DFT results

Si(100)-2×1 surface saturated with H–Si–Si–OH dimers, all oriented the same way within a row, surface Si atom (bonded to H and 2 Si, and to Ge of the adsorbate; 1.5 Å below the adsorbate-free surface's top heavy atom) beside reacted GeCl4 (split into Cl3Ge (on Si) and Cl (on Si)), adsorbate coverage of 0.85 per nm²
functional: PBEsol ΔSCF on r2SCAN+rVV10 geometries
remark: its lab check passed, but had no case like this; the surface is metastable, as it has a lower form; includes a rearrangement of the slab; other products may be lower
Si 2p3/2 binding energy (referenced to the vacuum level of the adsorbate-free surface, calibrated to one measured line): 104.30 eV
ΔBE(Si 2p3/2) vs. the substrate peak: 0.59 eV

clean p(2×2)-reconstructed Si₀.₅Ge₀.₅(100) surface with asymmetric dimers, surface Si atom (bonded to 3 Ge, and to F of the adsorbate; 0.5 Å below the adsorbate-free surface's top heavy atom) beside reacted SiF4 (split into F3Si (on Ge) and F (on Si)), adsorbate coverage of 0.82 per nm²
functional: r2SCAN ΔSCF on r2SCAN+rVV10 geometries
remark: its lab check passed, but had no case like this; one random arrangement of the alloy; other products may be lower
Si 2p3/2 binding energy (referenced to the vacuum level of the adsorbate-free surface, calibrated to one measured line): 105.33 eV
ΔBE(Si 2p3/2) vs. the substrate peak: 1.12 eV
initial-state term of ΔEB(Si 2p3/2) relative to the substrate line: 0.77 eV
ΔBE_final(Si 2p3/2) vs. substrate peak: 0.35 eV